DFT results

## Nb2O9Sr4 (Immm)
DFT-r2SCAN results
mean Bader basin volume (Sr): 17.7 Å³
mean Bader basin volume (Nb): 9.0 Å³
mean Bader basin volume (O): 15.3 Å³

## CuLa2Mg (P4/mmm)
DFT-r2SCAN results
mean Bader basin volume (La): 28.0 Å³
mean Bader basin volume (Mg): 29.1 Å³
mean Bader basin volume (Cu): 25.8 Å³

## InPtRuZr (F-43m)
DFT-r2SCAN results
mean Bader basin volume (Zr): 12.7 Å³
mean Bader basin volume (Ru): 19.4 Å³
mean Bader basin volume (Pt): 22.1 Å³
mean Bader basin volume (In): 15.6 Å³

## Sc2VMoO6 (R3)
r2SCAN+U results
mean Bader basin volume (Sc): 8.5 Å³
mean Bader basin volume (V): 8.1 Å³
mean Bader basin volume (Mo): 12.4 Å³
mean Bader basin volume (O): 12.7 Å³